Calculated properties

* monolayer SnS2 supported by a polar CuBiP2S6 monolayer, √3×√3 on 1×1 cells, rotated by 30°, the polar layer strained to fit, as the polar layer's dipole switches from away from SnS2 to toward it: HSE06 on r²SCAN+rVV10 geometries (remark: not checked against measurements) change in ΔE_V (E_V of SnS2 minus E_V of the polar layer) -0.352 eV, ΔCBO (SnS2 CBM − polar-layer CBM) -0.377 eV, relative electrostatic potential shift ΔV_avg (SnS2 atomic-site average minus polar-layer atomic-site average) 0.368 V
* monolayer GaS on a polar monolayer of CuGaP2Se6, √3×√3 on 1×1 cells, rotated by 30°, the polar layer strained to fit, as the polar layer's dipole switches from away from GaS to toward it: HSE06 on r²SCAN+rVV10 geometries (remark: not checked against measurements) change in ΔE_V (E_V of GaS minus E_V of the polar layer) -0.327 eV, relative electrostatic potential shift ΔV_avg (GaS atomic-site average minus polar-layer atomic-site average) 0.315 V